{"formula": "indium phosphide (InP)", "sg": "F-43m", "case": "Te substituting for P at the In core of a 90° Shockley partial, Burgers vector 1/6⟨112⟩, line along ⟨110⟩, glide plane (111), core structure: glide set, with the double-period reconstruction, one defect per 16.7 Å of line", "xc": "r2SCAN meta-GGA", "nearest-neighbor distance of Te at the dislocation core, charge state +1 [Å]": 2.90, "Löwdin Q(Te), core site, charge state +1 [e]": 0.03, "lowest-energy site to core center distance (q = +1) [Å]": 4.1, "excess Voronoi volume of its most stable site in the clean dislocation core, for charge state +1 [%]": 7.4}